| formula | system | method | remark | estimated outward kinetic energy of the ejected OSiF2(OH) after a recoil of 14.4 eV [eV] | estimated outward kinetic energy of the ejected OSiF2(OH) after a recoil of 17.06 eV [eV] |
|---|---|---|---|---|---|
| free-OH-terminated a-SiO2, reconstructed, then dosed with HF at 5.5 nm⁻² | recoil ejection of OSiF2(OH) from the surface, OSiF2(OH) launched as a whole along the outward normal, its O having 1 bond to surface Si and lying 2.54 Å below the outermost atom, 1.45 nm² surface cell, T = 0 K | r²SCAN molecular dynamics | not checked against measurements; a learned potential made the glass | 0.35 | 5.14 |